r2SCAN meta-GGA gives Ga₂Zn₈Au [No. 12] a real part of the dielectric function at 633 nm of -23 and an imaginary dielectric function ε2(633 nm) of 31.

r2SCAN meta-GGA gives Al₈LaSr₃ [No. 156] a real part of the dielectric function at 633 nm of -4.9 and an imaginary dielectric function ε2(633 nm) of 19.

r2SCAN meta-GGA gives Ag₂SrGe₂ [No. 139] a real part of the dielectric function at 633 nm of 1.6 and an imaginary dielectric function ε2(633 nm) of 7.5.

r2SCAN meta-GGA predicts that Pt₂PdLa₃ [No. 167] has a real part of the dielectric function at 633 nm of -3.2 and an imaginary dielectric function ε2(633 nm) of 11.

r2SCAN meta-GGA predicts that CuNiCa₂ [No. 38] has a real part of the dielectric function at 633 nm of -3.4 and an imaginary dielectric function ε2(633 nm) of 15.

r2SCAN meta-GGA gives Bi₂Ti₆As [No. 189] a real part of the dielectric function at 633 nm of -2.7 and an imaginary dielectric function ε2(633 nm) of 17.

r2SCAN meta-GGA gives Ga₃RuMg₂ [No. 194] a real part of the dielectric function at 633 nm of 3.1 and an imaginary dielectric function ε2(633 nm) of 22.

r2SCAN meta-GGA gives Y3Ru2Si3 [Cmcm] a real part of the dielectric function at 633 nm of 4.2 and an imaginary dielectric function ε2(633 nm) of 14.